First-principles data

crystal, case, theory, remark, O 1s BE shift vs. the defect-free film's O mean (average of 64 sites) [eV], "shift in O 1s core-electron binding energy (ΔCEBE) from the O average of the film without defects, minimum of 64 sites [eV]", "maximum ΔE_B(O 1s) over 64 sites, referenced to the mean for O in the defect-free film [eV]", "mean core-level binding-energy shift ΔE_B of O 1s (3 sites bonded to 2 Ga and 2 Zn, zero at the O average of the defect-free film) [eV]", "mean core-level binding-energy shift ΔE_B of O 1s (4 sites bonded to 2 In and 1 Ga, zero at the O average of the defect-free film) [eV]", "mean O 1s core-level binding-energy shift over the 9 sites bonded to 2 In, 1 Ga and 1 Zn (relative to the O mean in the defect-free film) [eV]"
amorphous InGaZnO4, O atom (of those within 4 Å) whose 1s level changes most at an O vacancy (charge +2), LAK ΔSCF on r2SCAN geometries, "not checked against measurements; a learned potential made the glass; without the cell's charged background, about 0.2 eV higher per unit of positive charge; some sites include a lasting rearrangement of the glass", 0.39, -0.64, 1.27, 0.43, 0.25, 0.44